Simulation summary

GFN1-xTB (tight binding) predicts that In3GaN4 in Pm (+1.6% uniaxial strain along [010]) has an E_strained − E_unstrained of 1.189 meV atom⁻¹ and an applied uniaxial stress (σ > 0 for tension) of 1.467 GPa.